Simulation summary

Crystal	Case	Functional	Remark	Result
amorphous SiO₂ film surface with an areal OH density of 4.1/nm²	reaction Mo(CO)6 → Mo(CO)5* + CO at a full inhibitor layer of 1,2,4-triazole (bound by triazole + OH* → C2H2N3* + H2O; 3.4 per nm²), less one molecule per cell,, A = 1.45 nm², P = 10 Pa	transition-state theory on rev-vdW-DF2//r2SCAN+rVV10	not checked against measurements; one patch of a glass that a learned potential made; the slab has a lower form; with estimated vibrations	log10(r_net / s⁻¹) per site at 150 °C, competing reactions neglected -15.3; log10(r_net / s⁻¹) per site at 250 °C, competing reactions neglected -12.4; log10(r_net / s⁻¹) per site at 350 °C, competing reactions neglected -10.5
OH-terminated a-MoO₃ (4.1 OH/nm²) as a model for molybdenum native oxide	reaction O-H* + Mo(NMe2)4 → O-Mo(NMe2)3* + HNMe2 (Mo(NMe2)4 = tetrakis(dimethylamido)molybdenum), A = 1.46 nm², P = 10 Pa	transition-state theory on optB88-vdW//r2SCAN+rVV10	r2SCAN+rVV10 missed its lab check on sticking probabilities; a higher saddle may lie on the way; a structure isn't fully relaxed; an unconfirmed saddle; its electronic state is in doubt; one patch of a glass that a learned potential made	log10(r_net / s⁻¹) per site at 150 °C, competing reactions neglected 1.3; log10(r_net / s⁻¹) per site at 250 °C, competing reactions neglected 3.3; log10(r_net / s⁻¹) per site at 350 °C, competing reactions neglected 4.0; log10(r_net / s⁻¹) per site at 450 °C, competing reactions neglected 4.1